First-principles data

Pt in place of one Al atom in the top plane of the Al-terminated Al3Ti(110) surface
functional: rev-vdW-DF2
remark: this method missed its lab check on pure metals
ΔE_sub (Pt from Pt(s), Al to Al(s)): -0.76 eV
energy of segregation from the corresponding site 5.4 Å deep to this site (negative if favorable): 0.06 eV

Hf-doped W(110) (one substitutional Hf in the topmost layer)
functional: rev-vdW-DF2
remark: this method missed its lab check on pure metals
ΔE_sub (Hf from Hf(s), W to W(s)): -1.16 eV
energy of segregation from the corresponding site 4.4 Å deep to this site (negative if favorable): -0.83 eV

one F atom filling a monovacancy 1.8 Å beneath the Ir(100) surface
functional: r2SCAN+rVV10 on rescaled rev-vdW-DF2 geometries
remark: the same calculation in rev-vdW-DF2 missed its lab check on pure metals; the real surface reconstructs, unlike this one
E_f(F_Ir) vs. HF(g) − 0.5 H2(g) and solid Ir: 4.41 eV
energy of segregation from the corresponding site 3.8 Å deep to this site (negative if favorable): 0.02 eV

O in place of one Ti atom 0.2 Å below the Si/Ti-terminated Ti5Si3(0001) surface, O relaxes off the site
functional: RPBE on rescaled rev-vdW-DF2 geometries
remark: the same calculation in rev-vdW-DF2 missed its lab check on pure metals
substitutional formation energy E_f (μ_O from gaseous H2O minus H2, μ_Ti from bulk solid Ti): -0.86 eV

Mg_Ta substitutional defect in amorphous TaC, averaged over the different sites
functional: PBEsol on r2SCAN geometries
remark: not checked against measurements; a learned potential made the glass
site-substitution energy against elemental bulk Mg and Ta: 1.69 eV

substitutional S at a lattice site 3.9 Å below the stepped Ru(10-15) surface
functional: r2SCAN+rVV10 on rescaled rev-vdW-DF2 geometries
remark: the same calculation in rev-vdW-DF2 missed its lab check on pure metals
substitutional formation energy E_f (μ_S from gaseous H2S minus H2, μ_Ru from bulk solid Ru): 1.96 eV

substitutional Mo on one Si site 4.4 Å below the Si-terminated (112) surface of tetragonal WSi2
functional: BEEF-vdW on rescaled rev-vdW-DF2 geometries
remark: the same calculation in rev-vdW-DF2 missed its lab check on pure metals
ΔE_sub (Mo from Mo(s), Si to Si(s)): 2.07 eV

single Ge_Al defect in the first atomic layer of RuAl(110) (Al/Ru termination)
functional: RPBE on rescaled rev-vdW-DF2 geometries
remark: the same calculation in rev-vdW-DF2 missed its lab check on pure metals
ΔE_sub (Ge from Ge(s), Al to Al(s)): -0.03 eV
energy of segregation from the corresponding site 4.2 Å deep to this site (negative if favorable): -0.59 eV

copper replacing one silicon atom in the topmost atomic plane of the nickel/silicon-terminated (010) surface of NiSi, indices refer to a cell with b < a < c
functional: BEEF-vdW on rescaled rev-vdW-DF2 geometries
remark: the same calculation in rev-vdW-DF2 missed its lab check on pure metals
ΔE_sub (Cu from Cu(s), Si to Si(s)): 0.69 eV
energy of segregation from the corresponding site 5.0 Å deep to this site (negative if favorable): -0.48 eV

one Sb atom filling a monovacancy 2.2 Å beneath the Rh(111) surface
functional: BEEF-vdW on rescaled rev-vdW-DF2 geometries
remark: the same calculation in rev-vdW-DF2 missed its lab check on pure metals
substitution energy of Sb for Rh (Sb referenced to gas-phase SbH3 minus 3/2 H2, Rh to solid Rh): -1.99 eV
energy of segregation from the corresponding site 4.3 Å deep to this site (negative if favorable): -0.22 eV

single I-for-Ni substitution (site depth 4.4 Å) in Ni-terminated δ-Ni2Si(100), indices refer to a cell with b < a < c
functional: BEEF-vdW on rescaled rev-vdW-DF2 geometries
remark: the same calculation in rev-vdW-DF2 missed its lab check on pure metals; the clean slab may be magnetic; metastable, as a structure with a displaced host atom lies over 1 eV lower
substitution energy with I referenced to HI(g) − ½ H2(g) and Ni to ferromagnetic bulk Ni: 5.95 eV

NiSi2(111) slab with one C atom substituted at the Ni site 0.7 Å below its Si-terminated surface, optimized geometry has C off its nominal site
functional: RPBE on rescaled rev-vdW-DF2 geometries
remark: the same calculation in rev-vdW-DF2 missed its lab check on pure metals
energy of substituting carbon from gaseous CH4 less 2 H2 for nickel, with the removed atom going to ferromagnetic solid nickel: 5.14 eV

carbon incorporated substitutionally at one lattice site 1.9 Å into ferromagnetic cobalt from its (0001) surface, optimized geometry has C off its nominal site
functional: BEEF-vdW on rescaled rev-vdW-DF2 geometries
remark: the same calculation in rev-vdW-DF2 missed its lab check on pure metals
energy of substituting carbon from gaseous CH4 less 2 H2 for cobalt, with the removed atom going to ferromagnetic solid cobalt: 3.78 eV
energy of segregation from the corresponding site 4.0 Å deep to this site (negative if favorable): 0.06 eV

P_Mo in MoSi2(10-11) (hexagonal, Si termination, site depth 1.2 Å), optimized geometry has P off its nominal site
functional: r2SCAN+rVV10 on rescaled rev-vdW-DF2 geometries
remark: the same calculation in rev-vdW-DF2 missed its lab check on pure metals; a host atom moved far off its site
substitution energy of P for Mo (P referenced to gas-phase PH3 minus 3/2 H2, Mo to solid Mo): 1.60 eV
energy of segregation from the corresponding site 4.6 Å deep to this site (negative if favorable): -2.96 eV

single Mg-for-Si substitution 0.6 Å under the mixed Co–Si termination of CoSi(100)
functional: rev-vdW-DF2
remark: this method missed its lab check on pure metals; the clean slab may be magnetic
ΔE_sub (Mg from Mg(s), Si to Si(s)): 0.93 eV

O in place of one Ti atom 0.8 Å below the Si/Ti-terminated TiSi(210) surface, axes b < c < a, O relaxes off the site
functional: RPBE on rescaled rev-vdW-DF2 geometries
remark: the same calculation in rev-vdW-DF2 missed its lab check on pure metals; metastable, as the impurity lies over 1 eV lower away from the site
substitutional formation energy E_f (μ_O from gaseous H2O minus H2, μ_Ti from bulk solid Ti): 2.51 eV
energy of segregation from the corresponding site 5.1 Å deep to this site (negative if favorable): -1.16 eV

one sulfur atom incorporated on the silicon sublattice in the outermost plane of the silicon-terminated (011) face of PtSi, indices refer to a cell with b < a < c
functional: rev-vdW-DF2
remark: this method missed its lab check on pure metals; metastable, as the impurity lies lower away from the site
substitutional formation energy E_f (μ_S from gaseous H2S minus H2, μ_Si from bulk solid Si): 0.09 eV
energy of segregation from the corresponding site 5.1 Å deep to this site (negative if favorable): -1.67 eV

single Pt-for-Rh substitution 2.3 Å under the mixed Al–Rh termination of RhAl(110)
functional: RPBE on rescaled rev-vdW-DF2 geometries
remark: the same calculation in rev-vdW-DF2 missed its lab check on pure metals
ΔE_sub (Pt from Pt(s), Rh to Rh(s)): 0.10 eV
energy of segregation from the corresponding site 4.3 Å deep to this site (negative if favorable): -0.18 eV

one F atom filling a monovacancy 2.3 Å beneath the Pd(111) surface
functional: BEEF-vdW on rescaled rev-vdW-DF2 geometries
remark: the same calculation in rev-vdW-DF2 missed its lab check on pure metals
E_f(F_Pd) vs. HF(g) − 0.5 H2(g) and solid Pd: 2.53 eV
energy of segregation from the corresponding site 4.5 Å deep to this site (negative if favorable): 0.03 eV

one Nb atom replacing one Si atom 6.1 Å under the Si-terminated (111) face of CoSi2
functional: r2SCAN+rVV10 on rescaled rev-vdW-DF2 geometries
remark: the same calculation in rev-vdW-DF2 missed its lab check on pure metals; the thin clean slab is slightly more stable with its upper planes slid
ΔE_sub (Nb from Nb(s), Si to Si(s)): 0.61 eV

NbSi2(10-12) slab with one Sn atom substituted at the Nb site 4.1 Å below its Si-terminated surface
functional: RPBE on rescaled rev-vdW-DF2 geometries
remark: the same calculation in rev-vdW-DF2 missed its lab check on pure metals
energy change on replacing one niobium atom with tin (source: solid α-tin, sink: solid niobium): 4.60 eV

one Hf atom replacing one Al atom 4.0 Å under the Al-terminated (110) face of Al3Ta
functional: RPBE on rescaled rev-vdW-DF2 geometries
remark: the same calculation in rev-vdW-DF2 missed its lab check on pure metals
ΔE_sub (Hf from Hf(s), Al to Al(s)): 0.66 eV

Al_Si defect at a site 2.1 Å beneath the Ru/Si-terminated (110) surface of CsCl-structured RuSi
functional: rev-vdW-DF2
remark: this method missed its lab check on pure metals
ΔE_sub (Al from Al(s), Si to Si(s)): -0.33 eV
energy of segregation from the corresponding site 4.2 Å deep to this site (negative if favorable): 0.13 eV

one Cl atom filling a monovacancy 4.6 Å beneath the Ta(110) surface, optimized geometry has Cl off its nominal site
functional: rev-vdW-DF2
remark: this method missed its lab check on pure metals
E_f(Cl_Ta) vs. HCl(g) − 0.5 H2(g) and solid Ta: 2.17 eV

Ge_Ta substitutional defect in amorphous Ru50Ta50, averaged over the different sites
functional: PBEsol on r2SCAN geometries
remark: not checked against measurements; a learned potential made the glass; only 2 sites gave a value
site-substitution energy against elemental bulk Ge and Ta: 0.06 eV

substitutional Ge on the Ta site 0.6 Å below the N-terminated ε-TaN(10-11) surface, optimized geometry has Ge off its nominal site
functional: r2SCAN+rVV10 on rescaled rev-vdW-DF2 geometries
remark: the same calculation in rev-vdW-DF2 missed its lab check on pure metals
ΔE_sub (Ge from Ge(s), Ta to Ta(s)): 1.70 eV

Ta in place of one Si atom 4.5 Å below the Si-terminated IrSi(011) surface, axes b < a < c
functional: RPBE on rescaled rev-vdW-DF2 geometries
remark: the same calculation in rev-vdW-DF2 missed its lab check on pure metals; a whole plane shifted sideways, so it may depend on the slab's size
ΔE_sub (Ta from Ta(s), Si to Si(s)): 0.91 eV

N in place of one Si atom 0.4 Å below the Si-terminated TaSi2(10-12) surface, N relaxes off the site
functional: rev-vdW-DF2
remark: this method missed its lab check on pure metals
substitution energy of N for Si (N referenced to gas-phase NH3 minus 3/2 H2, Si to solid Si): 0.93 eV
energy of segregation from the corresponding site 4.2 Å deep to this site (negative if favorable): -1.98 eV

O_Al defect 2.1 Å beneath the Al/Co-terminated (110) surface of CoAl, optimized geometry has O off its nominal site
functional: BEEF-vdW on rescaled rev-vdW-DF2 geometries
remark: the same calculation in rev-vdW-DF2 missed its lab check on pure metals
substitutional formation energy E_f (μ_O from gaseous H2O minus H2, μ_Al from bulk solid Al): 3.91 eV
energy of segregation from the corresponding site 4.1 Å deep to this site (negative if favorable): -0.68 eV

stepped Mo(321) with one top-plane Mo atom replaced by Cl, optimized geometry has Cl off its nominal site
functional: BEEF-vdW on rescaled rev-vdW-DF2 geometries
remark: the same calculation in rev-vdW-DF2 missed its lab check on pure metals
E_f(Cl_Mo) vs. HCl(g) − 0.5 H2(g) and solid Mo: -1.83 eV
energy of segregation from the corresponding site 4.0 Å deep to this site (negative if favorable): -5.88 eV

Ir in place of one Ni atom 2.1 Å below the Al/Ni-terminated NiAl(110) surface
functional: r2SCAN+rVV10 on rescaled rev-vdW-DF2 geometries
remark: the same calculation in rev-vdW-DF2 missed its lab check on pure metals
energy to replace one nickel atom with iridium, using solid iridium and ferromagnetic solid nickel as reservoirs: -0.55 eV
energy of segregation from the corresponding site 4.2 Å deep to this site (negative if favorable): -0.01 eV

Ti on Ta's site in amorphous Ta75Si25, mean over sites
functional: PBEsol on r2SCAN geometries
remark: not checked against measurements; a learned potential made the glass
site-substitution energy against elemental bulk Ti and Ta: -0.35 eV